DFT results

DFT-r2SCAN run on Rb2CdPb (#63) finished: atomic volume = 43.1 A^3/atom
SevenNet-l3i5 (machine-learned potential) run on Au2Ag3 (R-3m) finished: B0 = 114 GPa
PBEsol+U run on Ba3Fe3Si2TaO14 (#150), ↑↑↓ spin order finished: largest atomic spin magnetic moment = 3.698 μB, ΔE vs. the FM-start solution = -32.06 meV per Fe atom
vdW-DF3-opt2 run on C6H8N8O8 (#12), at 6 GPa finished: theoretical smallest valence-to-conduction band gap at the same k-point = 1.172 eV